First-principles data

Compound	Symmetry	Method	Remark	Formation energy per atom [eV atom⁻¹]
CaNi2O5	Pmmn	HSE06 hybrid DFT	doubtful: it includes the strain energy of another functional's geometry	-1.34